Calculated properties

Within DFT-HSE06, oxygen interstitial (O_i) in amorphous In-Zn oxide with In:Zn = 1:1 (at a site where it rests at charge 0 as a peroxide ion, with O bonded to Zn at 1.97 Å, In at 2.33 Å, In at 2.40 Å, and O bonded to In at 2.17 Å, Zn at 2.35 Å, In at 2.38 Å) (remark: a learned potential made the glass; not checked against measurements, and a related check on crystals missed; one site in one model) is found to have an E(0/2-) - E$_{VBM}$ of 1.48 eV. Within DD-r2SCAN, silicon-site magnesium in quartz (SiO$_{2}$) (P3$_{2}$21, #154) (M$_{tot}$ = 0 μ_B at q = 0, M$_{tot}$ = 1 μ_B at q = -1) (remark: it has rearranged away from the named sites) is found to have an E(0/-) - E$_{VBM}$ of 3.42 eV and an E$_{CBM}$ - E(0/-) of 7.16 eV.